DFT results

Task: estimate the HSE06 result for MgCdZn4Se2Te4 (space group C222, no. 21).
Answer: computed band gap 2.07 eV

Task: estimate the r2SCAN result for ZrHfN2 (space group Pmmn, no. 59).
Answer: electron-phonon coupling constant λ 0.864 and electrons' mean free path at 300 K 4.434 nm

Q: What does r2SCAN+D3(BJ) give for Ga4TeS3 (space group P3m1) (-0.75% biaxial strain in the (0001) plane) (remark: doubtful)?
A: The lattice constant c is 15.94 Å.

Q: What does HSE06 give for CaLaZn (space group Cm, no. 8)?
A: The computed band gap is 0.00 eV.

Task: estimate the HSE06 result for Hf2TiV3In2C2 (space group Fmmm) (remark: doubtful: the cell and its end members may not have kept one structure).
Answer: energy of mixing from HfTi2InC and HfV2InC in the P4/mmm structure -15.94 meV/atom

Task: estimate the MACE-MPA-0 (machine-learned potential) result for MnNi2AuN (space group P4/mmm, no. 123).
Answer: highest zone-centre vibration of the computed cell 548.0 cm⁻¹

Task: estimate the r2SCAN result for ZnHfN2 (space group P3m1, no. 156) (at 15 GPa).
Answer: change in volume -6.191 %

Task: estimate the HSE06 result for half-Heusler MgPtSb (space group F-43m) (-1% biaxial strain in the (110) plane).
Answer: computed band gap 0.00 eV

Q: What does HSE06 give for Ta2Al (space group I4/mmm)?
A: The formation energy is -0.17 eV/atom.
Experiment gives Ta2Al (P42/mnm) a formation enthalpy of -34.2 kJ/mol (298 K, Knudsen effusion mass spectrometry).

Q: What does HSE06 give for SrMg2PAs (space group I4mm)?
A: The computed band gap is 1.16 eV.

Q: What does r2SCAN give for Y3CuAl5 (space group P-62m)?
A: The resistivity from phonons at 300 K (in the basal plane) is 35.56 μΩ cm, the resistivity from phonons at 300 K (along c) is 47.06 μΩ cm, the electron-phonon coupling constant λ is 0.473 and the electrons' mean free path at 300 K is 5.982 nm.

Q: What does HSE06 give for BaSi2 (space group P63mc, no. 186)?
A: The computed band gap is 0.00 eV.
As measured, BaSi2 (orthorhombic, BaSi2 type, Pnma) has a band gap of 1.3 eV (300 K, indirect; one of two listed values).